Calculated properties

Formula & Symmetry & System & Theory & Result \\
\hline
Sr$_4$V$_2$CO$_9$ & Imm2, #44 & - & PBE+U & maximum atom-resolved spin moment 1.910 μ_B \\
Sn$_2$HgSeTe$_2$ & P3m1, #156 & - & PET-OMat-S (machine-learned potential) & volume per atom 29.8 Å³/atom \\
LaLuAl$_2$O$_6$ & Imm2, #44 & lattice fixed to that of LaScAl$_2$O$_6$ & PBE & calculated min. direct gap 4.530 eV \\
Ca$_2$SSe & P$\bar{6}$m2, #187 & - & LDA & Hill-averaged shear modulus G$_H$ 11.28 GPa; E$_{Hill}$ 31.44 GPa \\